Calculated properties

Q: What does DFT-r2SCAN give for a pair made of Sc-site Mg and O-site F in cubic scandium oxide (Ia$\bar{3}$, No. 206) (charge 0, on the Sc site with 6 O at 2.12 Å, atom: Mg with 5 O at 2.04 to 2.11 Å and 1 F at 2.20 Å, part of the defect)?
A: The ground-state q$_{Bader}$(Mg) is 1.70 e.

Q: What does DFT-r2SCAN give for a pair made of Al-site Sc and Al-site Mg in aluminum nitride (charge -1, atom: Mg with 4 N at 2.01 to 2.04 Å, part of the defect)?
A: The ground-state q$_{Bader}$(Mg) is 1.61 e.

Q: What does r2SCAN on r2SCAN+rVV10 geometries give for a Mg atom (in C5H5Mg; bonded to 5 C, and to 2 O of the surface) of the adsorbed product of the step O-H* + MgCp2 → O-Mg(C5H5)* + CpH on hydroxylated bixbyite In$_2$O$_3$(111) substrate with 3.4 × 10¹⁴ bridging OH groups/cm² (coverage 0.56 per nm²) (remark: the product may have lower forms)?
A: The Bader atomic charge q(Mg) in the electronic ground state is 1.66 e, the Bader atomic charge q(Mg) in the core-hole final state, hole charge counted is 2.19 e and the Bader electron gain ΔN of the adsorbate in response to core ionization (overestimates the transferred charge) is 0.22.

Task: estimate the r2SCAN+rVV10 result for one Mg atom on free-standing monolayer 1H-WSe2 with two neighbouring Se vacancies in the upper face (where it lands from above).
Answer: QTAIM charge of Mg 1.51 e, Hirshfeld spin moment of Mg 0.12 μB, total spin moment M$_{tot}$ 2 μB and minimum Mg–W distance 2.79 angstrom